Calculated properties

compound; symmetry; case; method; remark; result
the reaction CHNH2* → CNH2* + H* on Al-terminated NiAl(100); -; -; r2SCAN+rVV10//rev-vdW-DF2; not checked against measurements; reaction energy for separately adsorbed reactants and products 0.51 eV
AlN (aluminium nitride); -; O–Zr complex (O(N)–Zr(Al)), charge 0, spin 1, about Cs symmetry, nucleus: Al with 4 N at 1.85 to 1.90 Å, 3.33 Å from the atom with the most spin; PBEsol on HSE06 geometries; "the ground state is unsure; the isotropic part lacks core polarization"; "a_iso(²⁷Al) 6.58 MHz; b(²⁷Al) = (A_∥ − A_iso)/2 0.37 MHz"
amorphous indium gallium zinc oxide with an atomic ratio of In:Ga:Zn = 1:2:1; -; "In atom (with a share of the trapped electrons; neighbours O at 2.13, 2.19 and 2.25 Å; nearest metal Ga at 2.88 Å; 2.83 Å from the defect) at interstitial H (charge -1; as a hydroxyl; nearest metals Ga at 2.4 Å, Ga at 2.4 Å, In at 2.8 Å, Ga at 2.9 Å and Ga at 3.0 Å)"; DFT-r2SCAN; "not checked against measurements; a learned potential made the glass; it may ionize in a larger cell; metals trap two of the electrons, and in HSE06 such forms are almost never as stable as charge +1; includes a lasting rearrangement of the glass; without the cell's charged background, about 0.2 eV higher per unit of positive charge; with the core hole its sign may differ"; "In 1s XPS binding energy shift (initial-state approximation) referenced to the mean of all In sites in the defect-free film -0.12 eV; initial-state In 1s core-level binding energy shift relative to the same atom in the defect-free structure -0.14 eV"
amorphous indium gallium zinc oxide with an atomic ratio of In:Ga:Zn = 3:1:2; -; "In atom (with a share of the trapped electrons; neighbours O at 2.20, 2.26, 2.28, 2.40 and 2.59 Å; nearest metal In at 2.90 Å; 2.02 Å from the defect) at an O vacancy (charge 0; the missing O was bonded to 4 In; nearest metals In at 2.0 Å, In at 2.1 Å, In at 2.2 Å, In at 2.6 Å and Ga at 3.5 Å)"; HSE06 on r2SCAN geometries; "such values missed their lab check, which had only other elements; a learned potential made the glass; includes a lasting rearrangement of the glass"; "¹¹⁵In quadrupolar coupling constant C_Q -192 MHz; quadrupole asymmetry parameter η 0.39"
HfZrO4 (hafnium zirconate); Pc, no. 7; C–W complex (C(O)–W(Hf)), polar orthorhombic phase, Hf and Zr in alternate (001) planes, charge -1, spin 1/2, on the O site with 1 Hf and 2 Zr at a mean 2.11 Å, about C1 symmetry, nucleus: W with 1 C at 1.79 Å and 5 O at 2.02 to 2.35 Å, part of the defect and with the most spin; r2SCAN on HSE06 geometries; "transition-metal guests' couplings missed their lab check; the orbital term is left out, and may be large; the isotropic part lacks core polarization; in a test radical the isotropic part was over 25% off the all-electron value"; axial hyperfine parameter b for ¹⁸³W (with A∥ = a + 2b) -24.6 MHz
hexagonal ruthenium (Ru); No. 194; Si-F pair (Si on Ru's site and F off-centre on a vacant Ru site), 96 atoms in the defect-free supercell; DFT-r2SCAN; "this method missed its lab check on indium's pairs in Cu and Ag; may include binding to the vacancy beside F; the interaction reaches far, so further shells and periodic images may matter"; E_b of the most stable configuration found (E_b > 0 for attraction) 0.408 eV
Sc/Mo co-substituted Pca2₁ HfO2 (Sc on 6.25% of cation sites, Mo on 3.12% of cation sites); -; 0 GPa, Hf29Sc2MoO64 quasirandom supercell, single configuration, single domain, 1-axis on the long axis, 3-axis on the polarization vector as defined from cubic fluorite; DFT-r2SCAN; not checked against measurements; "e33 -1.44 C/m²; e31 -2.38 C/m²; e32 -1.70 C/m²; e15 -0.37 C/m²; e24 0.64 C/m²"
hydroxylated wurtzite ZnO(0001), with 5.6 bridging OH per nm²; -; "surface Zn atom (bonded to 3 O, and to S of the adsorbate; 1.4 Å below the adsorbate-free surface's top heavy atom) beside intact adsorbed H2S, coverage 0.92 per nm²"; PBEsol ΔSCF on r2SCAN+rVV10 geometries; "its lab check passed, but had no case like this; the slab has an unscreened polarization field; the slab's own field lowers the top's lines by roughly 0.2 eV against the substrate's; its calibration, in a metal, may not carry over; at best metastable, as a reacted form is lower; a bond of the surface opens"; Zn 2p3/2 binding energy (referenced to the vacuum level of the adsorbate-free surface, calibrated to one measured line) 1024.49 eV
rutile GeO2; P42/mnm; Y on Ge's site, charge 0, spin 1/2, about Cs symmetry, nucleus: Ge with 6 O at 1.83 to 1.96 Å, 1.96 Å from the atom with the most spin; r2SCAN on HSE06 geometries; -; "e²qQ/h of ⁷³Ge 13.8 MHz; Voronoi atomic spin population ρ -0.007 electrons"
monoclinic hafnium dioxide; P2_1/c, no. 14; Al–Al complex (Al(Hf)–Al(Hf)), net spin moment: 1 μB for charge +1, 0 μB for charge 0; DD-r2SCAN; "the same atoms are lower as another defect; from an extrapolated curve; such values missed their lab check"; "reorganisation energy λ for q = +1, starting at the q = 0 equilibrium geometry 1.41 eV; Huang–Rhys factor on the q = +1 potential energy surface, starting from the q = 0 structure 42"
Si–Si bond-breaking reaction in H2O solution between the NH2O⁻ anion and a corner SiF-Si unit of the H-saturated Si10 cage representing a silicon (111) facet; -; with 3 extra explicit water molecules and 1 M etchant, via an associative route; PBE0-D3(BJ)/SMD//B3LYP-D4; "this method missed its lab check; the change with temperature is unreliable"; log10 k (Eyring, per bond, k in s⁻¹, 80 °C, 1 M etchant) 4.4
amorphous Ga-Zn mixed oxide with a molar Ga-to-Zn ratio of 5:1; -; "O atom (bonded to 3 Ga; 2.77 Å from the defect) at an O vacancy holding one H (charge +1; as H on metal; the missing O was bonded to 3 Ga; nearest metals Ga at 1.9 Å, Ga at 2.0 Å, Ga at 2.1 Å, Ga at 3.0 Å and Ga at 3.5 Å)"; LAK on r2SCAN geometries; "such values missed their lab check; a learned potential made the glass"; ¹⁷O C_Q 4.72 MHz
amorphous In-Zn mixed oxide with a molar In-to-Zn ratio of 1:2; -; "O atom (bonded to 2 In and 2 Zn; 3.73 Å from the defect) at an O vacancy (charge +2; the missing O was bonded to 1 In and 3 Zn; nearest metals Zn at 2.3 Å, In at 2.4 Å, Zn at 2.8 Å, Zn at 2.9 Å and Zn at 3.0 Å)"; LAK on r2SCAN geometries; "such values missed their lab check; a learned potential made the glass"; ¹⁷O C_Q 2.45 MHz
amorphous indium gallium zinc oxide with an atomic ratio of In:Ga:Zn = 2:3:1; -; O atom (neighbours Ga at 1.87 Å (which has 5 O), Ga at 1.92 Å (5 O), Ga at 2.06 Å (5 O), Ga at 2.14 Å (5 O)), defect-free, melt-quenched sample 3, broadened by 1 eV, energy scale aligned to the experimental peak of ZnO; r2SCAN with a full core hole; "such values missed their lab check; a learned potential made the glass"; "O K-edge absorption onset at a cross section of 0.25 Mb 533.35 eV; normalized first moment of the O K-edge XAS spectrum over 528–548 eV 539.09 eV; energy position of peak 1 of 3 in the O K-edge X-ray absorption near-edge structure 535.3 eV; hν at the 2nd of 3 O K-edge absorption maxima 538.2 eV; O K-edge absorption peak energy (3rd of 3 peaks) 541.3 eV"
gaseous Y(EtCp)2; -; name: bis(ethylcyclopentadienyl)yttrium; binary-encounter-Bethe (BEB) theory on G0W0 levels//ωB97X-D3(BJ); not checked against measurements; "total electron ionization (EI) cross-section maximum 42.2 Å²; peak position of the electron-impact ionization cross section 68 eV"
amorphous indium gallium zinc oxide with an atomic ratio of In:Ga:Zn = 4:2:3; -; "O atom (of a hydroxyl; neighbours Zn at 1.97 Å (which has 4 O), In at 2.11 Å (5 O); H at 0.967 Å; 0.97 Å from the defect) at interstitial H (charge +1; as a hydroxyl; nearest metals Zn at 2.5 Å, In at 2.6 Å, Ga at 2.6 Å, In at 3.3 Å and Ga at 3.4 Å)"; r2SCAN with half a core hole; "such values missed their lab check; a learned potential made the glass; includes a lasting rearrangement of the glass"; "E_onset(with defect) − E_onset(without defect) for the same atom's O K-edge absorption 1.46 eV; O K-edge XAS centroid shift vs. the same atom in the defect-free structure 1.15 eV"